Calculated properties

Task: estimate the HISS result for near-interface V_N in a SiO2/Si3N4 stack (3.1 Å into the amorphous Si3N4 from interface 1, at a site bonded to 3 Si) (remark: one site in one model; shallow levels aren't counted).
Answer: equilibrium trap charge state with E_F at E_v of a-Si3N4 3 e and defect charge state with the Fermi level at the conduction band edge of amorphous Si3N4 -4 e